DFT results

Within PBEsol, the band of the scissor of CH2 bonded to two C (mixed with the antisymmetric deformation of CH3 bonded to O; one mode per cell) at the reacting site after the step Si-H* + Si(nPr)(OMe)3 → Si-Si(nPr)(OMe)2* + MeOH on (2×1)-reconstructed Si(100) surface with each dimer atom capped by a single H (1.2 nm² cell) (remark: not checked against measurements; the product may have lower forms) is found to have an infrared band strength per cell for out-of-plane polarisation of 0.7 km/mol.